DFT results

Compound  System  Theory  Shortest Cl_ads–Cu_surf bond distance [angstrom]
Cl2 on the bare copper (100) surface  coverage 0.99 per nm², reacted: split into 2 × Cl (on Cu), 1 Cl-Cl bond opened  vdW-DF2  2.61